Sc₂MgTiB₄N₂ (R3m), spin-orbit: if heavy
functional: r2SCAN
phonon-limited resistivity at room temperature along the most conductive direction (r2SCAN, with any spin-orbit correction): 27.06 μΩ-cm
ρ_max/ρ_min over directions (r2SCAN, SOC-corrected where applicable): 3.14
phonon-limited resistivity at 77 K from the Ziman formula (r2SCAN, including any spin-orbit correction): 1.30 μΩ-cm
relative temperature coefficient of the electron-phonon resistivity, d(ln ρ)/dT, at room temperature: 0.529 % per K
electron Drude lifetime τD at room temperature from r2SCAN, with spin–orbit correction if any: 12.1 fs
bare plasma frequency from the r2SCAN functional, after any correction for spin-orbit effects: 3.40 eV

Pd₂AgZn (P4/mmm), spin-orbit: if heavy
functional: r2SCAN
phonon-limited resistivity at room temperature along the most conductive direction (r2SCAN, with any spin-orbit correction): 2.74 μΩ-cm
ρ_max/ρ_min over directions (r2SCAN, SOC-corrected where applicable): 1.07
phonon-limited resistivity at 77 K from the Ziman formula (r2SCAN, including any spin-orbit correction): 0.50 μΩ-cm
temperature coefficient of the phonon-limited resistivity at room temperature (r2SCAN, with any spin-orbit correction): 0.353 % per K
Drude transport lifetime τtr at room temperature: 40.4 fs
r2SCAN plasma frequency: 6.58 eV

CoNi₂Ga₂Ge (Cmcm)
functional: r2SCAN
phonon-limited resistivity at room temperature along the most conductive direction (r2SCAN, with any spin-orbit correction): 3.26 μΩ-cm

ZrBe₂C₂ (P3̄m1), spin-orbit: if heavy
functional: r2SCAN
phonon-limited resistivity at room temperature along the most conductive direction (r2SCAN, with any spin-orbit correction): 23.28 μΩ-cm
ρ_max/ρ_min over directions (r2SCAN, SOC-corrected where applicable): 1.15
phonon-limited resistivity at 77 K from the Ziman formula (r2SCAN, including any spin-orbit correction): 1.35 μΩ-cm
relative temperature coefficient of the electron-phonon resistivity, d(ln ρ)/dT, at room temperature: 0.523 % per K
electron Drude lifetime τD at room temperature from r2SCAN, with spin–orbit correction if any: 32.8 fs
bare plasma frequency from the r2SCAN functional, after any correction for spin-orbit effects: 2.48 eV

CuBe₇B₂ (P4mm), spin-orbit: if heavy
functional: r2SCAN
phonon-limited resistivity at room temperature along the most conductive direction (r2SCAN, with any spin-orbit correction): 6.89 μΩ-cm
ρ_max/ρ_min over directions (r2SCAN, SOC-corrected where applicable): 2.13
phonon-limited resistivity at 77 K from the Ziman formula (r2SCAN, including any spin-orbit correction): 0.59 μΩ-cm
relative temperature coefficient of the electron-phonon resistivity, d(ln ρ)/dT, at room temperature: 0.473 % per K
electron Drude lifetime τD at room temperature from r2SCAN, with spin–orbit correction if any: 16.0 fs
bare plasma frequency from the r2SCAN functional, after any correction for spin-orbit effects: 6.05 eV

Li2PdSi (F-43m), spin-orbit: if heavy
functional: r2SCAN
phonon-limited resistivity at room temperature along the most conductive direction (r2SCAN, with any spin-orbit correction): 9.24 μΩ-cm
ρ_max/ρ_min over directions (r2SCAN, SOC-corrected where applicable): 1.00
phonon-limited resistivity at 77 K from the Ziman formula (r2SCAN, including any spin-orbit correction): 1.27 μΩ-cm
temperature coefficient of the phonon-limited resistivity at room temperature (r2SCAN, with any spin-orbit correction): 0.384 % per K
electron Drude lifetime τD at room temperature from r2SCAN, with spin–orbit correction if any: 9.1 fs
bare plasma frequency from the r2SCAN functional, after any correction for spin-orbit effects: 7.63 eV

Mg2BeSiB2C2 (P3m1), spin-orbit: if heavy
functional: r2SCAN
phonon-limited resistivity at room temperature along the most conductive direction (r2SCAN, with any spin-orbit correction): 45.25 μΩ-cm
ρ_max/ρ_min over directions (r2SCAN, SOC-corrected where applicable): 1.95
phonon-limited resistivity at 77 K from the Ziman formula (r2SCAN, including any spin-orbit correction): 0.98 μΩ-cm
relative temperature coefficient of the electron-phonon resistivity, d(ln ρ)/dT, at room temperature: 0.621 % per K
electron Drude lifetime τD at room temperature from r2SCAN, with spin–orbit correction if any: 14.3 fs
bare plasma frequency from the r2SCAN functional, after any correction for spin-orbit effects: 2.52 eV

Sc₂SiSe (Cmcm), spin-orbit: if heavy
functional: r2SCAN
phonon-limited resistivity at room temperature along the most conductive direction (r2SCAN, with any spin-orbit correction): 21.30 μΩ-cm
ρ_max/ρ_min over directions (r2SCAN, SOC-corrected where applicable): 3.32
electron-phonon resistivity at 77 K in the Ziman approximation: 3.68 μΩ-cm
temperature coefficient of the phonon-limited resistivity at room temperature (r2SCAN, with any spin-orbit correction): 0.387 % per K
electron Drude lifetime τD at room temperature from r2SCAN, with spin–orbit correction if any: 16.3 fs
bare plasma frequency from the r2SCAN functional, after any correction for spin-orbit effects: 3.00 eV

Li₃Pd₄Be₁₆Al (R3m)
functional: r2SCAN
phonon-limited resistivity at room temperature along the most conductive direction (r2SCAN, with any spin-orbit correction): 25.77 μΩ-cm

ScZr₃Ru₄ (Im3̄m), spin-orbit: if heavy
functional: r2SCAN
phonon-limited resistivity at room temperature along the most conductive direction (r2SCAN, with any spin-orbit correction): 3.87 μΩ-cm
ρ_max/ρ_min over directions (r2SCAN, SOC-corrected where applicable): 1.00
phonon-limited resistivity at 77 K from the Ziman formula (r2SCAN, including any spin-orbit correction): 0.52 μΩ-cm
temperature coefficient of the phonon-limited resistivity at room temperature (r2SCAN, with any spin-orbit correction): 0.370 % per K
Drude transport lifetime τtr at room temperature: 45.6 fs
r2SCAN plasma frequency: 5.27 eV

Ni₃Si₂ (P2₁/m), spin-orbit: if heavy
functional: r2SCAN
phonon-limited resistivity at room temperature along the most conductive direction (r2SCAN, with any spin-orbit correction): 11.75 μΩ-cm
ρ_max/ρ_min over directions (r2SCAN, SOC-corrected where applicable): 2.24
phonon-limited resistivity at 77 K from the Ziman formula (r2SCAN, including any spin-orbit correction): 2.17 μΩ-cm
temperature coefficient of the phonon-limited resistivity at room temperature (r2SCAN, with any spin-orbit correction): 0.378 % per K
electron Drude lifetime τD at room temperature from r2SCAN, with spin–orbit correction if any: 13.6 fs
bare plasma frequency from the r2SCAN functional, after any correction for spin-orbit effects: 4.75 eV

LiRh₂As (Fm3̄m), spin-orbit: if heavy
functional: r2SCAN
phonon-limited resistivity at room temperature along the most conductive direction (r2SCAN, with any spin-orbit correction): 16.88 μΩ-cm
ρ_max/ρ_min over directions (r2SCAN, SOC-corrected where applicable): 1.00
phonon-limited resistivity at 77 K from the Ziman formula (r2SCAN, including any spin-orbit correction): 2.74 μΩ-cm
temperature coefficient of the phonon-limited resistivity at room temperature (r2SCAN, with any spin-orbit correction): 0.361 % per K
electron Drude lifetime τD at room temperature from r2SCAN, with spin–orbit correction if any: 18.1 fs
bare plasma frequency from the r2SCAN functional, after any correction for spin-orbit effects: 4.00 eV

Sc₃BeB₅ (P6̄2m), spin-orbit: if heavy
functional: r2SCAN
phonon-limited resistivity at room temperature along the most conductive direction (r2SCAN, with any spin-orbit correction): 12.63 μΩ-cm
ρ_max/ρ_min over directions (r2SCAN, SOC-corrected where applicable): 1.15
phonon-limited resistivity at 77 K from the Ziman formula (r2SCAN, including any spin-orbit correction): 0.47 μΩ-cm
relative temperature coefficient of the electron-phonon resistivity, d(ln ρ)/dT, at room temperature: 0.534 % per K
electron Drude lifetime τD at room temperature from r2SCAN, with spin–orbit correction if any: 16.6 fs
bare plasma frequency from the r2SCAN functional, after any correction for spin-orbit effects: 4.62 eV

TiMo₂C₃ (P6₃/mmc), spin-orbit: if heavy
functional: r2SCAN
phonon-limited resistivity at room temperature along the most conductive direction (r2SCAN, with any spin-orbit correction): 22.65 μΩ-cm
ρ_max/ρ_min over directions (r2SCAN, SOC-corrected where applicable): 1.37
phonon-limited resistivity at 77 K from the Ziman formula (r2SCAN, including any spin-orbit correction): 1.22 μΩ-cm
relative temperature coefficient of the electron-phonon resistivity, d(ln ρ)/dT, at room temperature: 0.509 % per K
electron Drude lifetime τD at room temperature from r2SCAN, with spin–orbit correction if any: 23.5 fs
bare plasma frequency from the r2SCAN functional, after any correction for spin-orbit effects: 2.89 eV

CaSc₄B₄ON₂ (P3̄m1), spin-orbit: if heavy
functional: r2SCAN
phonon-limited resistivity at room temperature along the most conductive direction (r2SCAN, with any spin-orbit correction): 28.41 μΩ-cm
ρ_max/ρ_min over directions (r2SCAN, SOC-corrected where applicable): 333.58
phonon-limited resistivity at 77 K from the Ziman formula (r2SCAN, including any spin-orbit correction): 1.55 μΩ-cm
temperature coefficient of the phonon-limited resistivity at room temperature (r2SCAN, with any spin-orbit correction): 0.499 % per K
electron Drude lifetime τD at room temperature from r2SCAN, with spin–orbit correction if any: 16.8 fs
bare plasma frequency from the r2SCAN functional, after any correction for spin-orbit effects: 2.61 eV

LiNiGaAl (F4̄3m), spin-orbit: if heavy
functional: r2SCAN
phonon-limited resistivity at room temperature along the most conductive direction (r2SCAN, with any spin-orbit correction): 5.84 μΩ-cm
ρ_max/ρ_min over directions (r2SCAN, SOC-corrected where applicable): 1.00
phonon-limited resistivity at 77 K from the Ziman formula (r2SCAN, including any spin-orbit correction): 0.72 μΩ-cm
temperature coefficient of the phonon-limited resistivity at room temperature (r2SCAN, with any spin-orbit correction): 0.386 % per K
electron Drude lifetime τD at room temperature from r2SCAN, with spin–orbit correction if any: 16.5 fs
bare plasma frequency from the r2SCAN functional, after any correction for spin-orbit effects: 7.13 eV